r2SCAN+rVV10 gives originally adsorbate-free Ge(100) with buckled dimer rows in p(2×2) order, with 9.4 S nm⁻² added by adsorption (simulation cell with a 1.28 nm² cross-section parallel to the surface) (remark: a rebuilt layer, which a real surface needn't reach; this method missed its lab check on level shifts) a shift of the vacuum level from the unmodified surface (against the potential deep in the slab) of 1.29 eV.
r2SCAN+rVV10 predicts that initially bare amorphous HfO2, after adsorbing 15.1 HF per nm² (1.20 nm² cell) (remark: a rebuilt layer, which a real surface needn't reach; one patch of a glass that a learned potential made) has a shift of the vacuum level from the unmodified surface (against the potential deep in the slab) of 0.12 eV.
HSE06//r2SCAN+rVV10 gives GaN(0001):F (3 F per 4 top Ga) + 1.0 HF nm⁻² (simulation cell with a 1.05 nm² cross-section parallel to the surface) (remark: the polar slab has an unscreened field) a shift of the vacuum level from the unmodified surface (against the potential deep in the slab) of -0.65 eV.